We ran PBEsol (partly with r²SCAN force constants) + T-matrix and Boltzmann transport on a N-on-C substitution (NC) in 4H-CSi (polytype 4H, site C_h, q = +1, N_def = 1E20 cm^-3, carrier scattering excluded, direction-averaged) (remark: the same calculation in r2SCAN missed its lab check on dopants that give free carriers; the defect's scattering is probably a little low) and found that its 200 K lattice thermal conductivity is 869 W m-1 K-1, its 400 K lattice thermal conductivity is 262 W m-1 K-1 and its 600 K lattice thermal conductivity is 152 W m-1 K-1.